Simulation summary

one H2O molecule on free-standing graphene with a six-atom pore (one ring); RPBE-D3(0) on r²SCAN+rVV10 geometries (remark: r2SCAN+rVV10 missed its lab check on the few such cases measured; one such state, which may not be the lowest); dissociative chemisorption energy relative to the free gas molecule: -7.28 eV